At the revPBE level, Y3GaC in #221 (remark: doubtful) shows a density of states within about 0.2 eV of the Fermi level of 0.201 states/eV per atom.
According to GFN1-xTB (tight binding), CSi2 in #164 (+0.75% [11-20] uniaxial strain) (remark: doubtful: it relaxed to a cell whose proportions differ from the given one's by over 8%) has a density of states within about 0.2 eV of the Fermi level of 0.154 states/eV per atom, an energy relative to the unstrained cell of 0.364 meV/atom and a uniaxial stress, positive in tension of 1.302 GPa.